Simulation summary

Experimentally, CaMgSiO4 (Pnma) has a refractive index of 1.65 (monticellite, at 589 nm, single listed value) and a size of the birefringence of 0.017 (monticellite, at 589 nm). When monticellite (CaMgSiO4) in Pnma is calculated with r²SCAN, the electronic permittivity is 2.75, the ionic permittivity is 4.50, the refractive index is 1.66, the birefringence is 0.004, the reflectance below the gap is 0.061 and the electronic polarisability is 7.48 Å³ per formula unit.

We ran r²SCAN on double perovskite NaLa₂TaO₆ and found that its highest mode slope is 4.5 cm-1/GPa, its highest mode Gruneisen parameter is 0.66, its least Gruneisen parameter of modes from 50 cm-1 is 0.39 and its bulk modulus is 108 GPa.

We ran r²SCAN on As1 Rh1 S1 in P2₁3 (at 600 K) and found that its median free path (heat carriers) is 63 nm, its median speed (heat carriers) is 3.4 km/s and its median lifetime (heat carriers) is 16 ps.

We ran HSE on Al1 F6 In1 in R-3 and found that its electronic permittivity is 2.05, its refractive index is 1.43, its birefringence is 0.006, its reflectance below the gap is 0.031 and its electronic polarisability is 6.18 Å³ per formula unit.

When conduction-band electrons in Ba2 O6 Pr1 Sb1 in Fm-3m is calculated with HSE, the Seebeck coefficient at 900 K (doping 1e+18 per cm³) is -548 μV/K, the Seebeck coefficient at 900 K (doping 1e+19 per cm³) is -354 μV/K, the Seebeck coefficient at 900 K (doping 1e+20 per cm³) is -197 μV/K and the Seebeck coefficient at 900 K (doping 1e+21 per cm³) is -114 μV/K.

We ran HSE06+SOC on conduction-band electrons in Ba2 O5 Y2 in C2/m and found that its Seebeck coefficient at 900 K (doping 1e+18 per cm³) is -654 μV/K, its Seebeck coefficient at 900 K (doping 1e+19 per cm³) is -456 μV/K, its Seebeck coefficient at 900 K (doping 1e+20 per cm³) is -262 μV/K and its Seebeck coefficient at 900 K (doping 1e+21 per cm³) is -100 μV/K.

We ran r²SCAN on Ga1 O4 V1 in Pnc2 (remark: signs depend on the cell's orientation) and found that its piezoelectric strain coefficient (d15) is -3.9 pC/N, its piezoelectric strain coefficient (d24) is 194 pC/N, its piezoelectric strain coefficient (d31) is 1.2 pC/N, its piezoelectric strain coefficient (d32) is -0.6 pC/N and its piezoelectric strain coefficient (d33) is 4.4 pC/N.

When Co4 Se8 Sn1 in F-43m (at 300 K) is calculated with r²SCAN, the frequency below which heat is carried in 100 nm grains (50%) is 52 cm-1 and the frequency below which heat is carried in 100 nm grains (90%) is 109 cm-1.